MnAlF5 (manganese aluminum fluoride) [C2/c, No. 15], T = 300 K by r2SCAN+U -> median speed (heat carriers along the best direction) 2.3 km/s, median lifetime (heat carriers along the best direction) 0.57 ps
LuOBr [P4/nmm], at 300 K by r2SCAN+rVV10 -> median speed (heat carriers along the worst direction) 1.0 km/s, median lifetime (heat carriers along the worst direction) 23 ps
Y2Te4O11 [C2/c, No. 15], T = 600 K by r2SCAN meta-GGA -> median speed (heat carriers along the best direction) 2.1 km/s, median lifetime (heat carriers along the best direction) 4.5 ps
CuRuF6 (copper ruthenium fluoride) [P-1, No. 2], T = 600 K by r2SCAN meta-GGA -> median speed (heat carriers along the worst direction) 1.4 km/s, median lifetime (heat carriers along the worst direction) 2.7 ps